Computed values

compound  symmetry  system  method  remark  formation energy [eV]
Al1 As4 Ga2 In1  C2/m  V$_\text{In}^{0}$ defect, 32 atoms per supercell, pure elements as reference  r²SCAN  doubtful: it includes the strain energy of another functional's geometry  0.9